crystal	system	functional	relative entropy at 298 K and 1 bar (vs. separated reactants) [J/(mol K)]	length of the additional Ti-O bond between the two reactants [Å]	Mayer bond order for the additional inter-reactant Ti-O bond	overall charge on the first reactant's atoms by Hirshfeld (stockholder) partitioning [e]	fragment spin population of reactant 1
reactant complex of the gas-phase abstraction Ti(N(CH3)2)3Cp + OH → Ti(CH3NCH2)(N(CH3)2)2Cp + H2O	spin doublet	ωB97X-D3(BJ)	-161.5	1.88	1.10	0.21	1.01